First-principles data

We ran HSE06 (relaxed in HSE06) on one incorporated water molecule, molecular or as an OH pair, in amorphous Ga-Zn-O with atomic ratio Ga:Zn = 5:1 (averaged over sites bordering voids) (remark: a learned potential made the glass; not checked against measurements, and a related check on crystals missed) and found that its energy difference ΔE (two hydroxyls minus intact molecule) is -0.01 eV.